Calculated properties

When a slab cut parallel to the (001) plane of CrRh2 (thickness ≈ 11 Å, W substituted for the outermost Cr) is calculated with DFT-HSE06, the E_vac − EF is 5.0 eV. We ran DFT-HSE06 on the (100) surface of Ca2Pd2Cu (Fdd2) (9.6 Å film) and found that its E_vac − EF is 3.2 eV. We ran DFT-HSE06 on the CsCl-type RhZn(110) surface (film 10.5 angstroms in thickness) and found that its E_vac − EF is 4.8 eV. When the (10-10) surface of Sc4PdNi3 (R-3m) (5.2 Å film) is calculated with DFT-r2SCAN, the E_vac − EF is 3.3 eV. We ran DFT-r2SCAN on the MgYRh(010) surface (Pnma, no. 62) (film 8.1 angstroms in thickness) and found that its E_vac − EF is 3.4 eV. When the Sc3Pd2In3(10-10) surface (P-62m, no. 189) (film 6.4 angstroms in thickness) is calculated with DFT-HSE06, the E_vac − EF is 3.7 eV. When the (001) surface of CeAgSi2 (Cmcm) (8.3 Å film) is calculated with vdW-DF2 (remark: doubtful), the E_vac − EF is 4.2 eV. When the (10-10) surface of Sc3RuPt2 (P-3m1) (3.9 Å film) is calculated with DFT-r2SCAN, the E_vac − EF is 3.6 eV. We ran r2SCAN+D3(BJ) on the (10-10) surface of Ti6Bi2P (P-62m) (6.3 Å film) and found that its E_vac − EF is 3.9 eV. When the Ti2NbZn(100) surface (I4/mmm, no. 139) (film 5.9 angstroms in thickness) is calculated with DFT-HSE06, the E_vac − EF is 3.9 eV. We ran mBEEF on the YHfP2(11-20) surface (R-3m, no. 166) (film 7.6 angstroms in thickness) and found that its E_vac − EF is 3.7 eV. We ran DFT (LDA) on a two-dimensional (2D) nanosheet of TaWS3Te (Cm, no. 8) (layer count 1) (remark: doubtful) and found that its E_vac − EF is 5.8 eV. When the La3Ir(100) surface (Pnma, no. 62) (film 7.3 angstroms in thickness) is calculated with DFT-r2SCAN, the E_vac − EF is 2.8 eV. We ran DFT-PBEsol on a (0001) film of Rh2Co (about 13 Å thick ({111} on the underlying cubic axes), with Ru for the outermost Rh) and found that its E_vac − EF is 5.4 eV. When the (001) surface of CrCu8 (I4/mmm) (5.4 Å film) is calculated with DFT-PBEsol, the E_vac − EF is 4.6 eV. We ran DFT-PBEsol on the WMo2Cr(110) surface (P4/mmm, no. 123) (film 6.5 angstroms in thickness) and found that its E_vac − EF is 4.8 eV.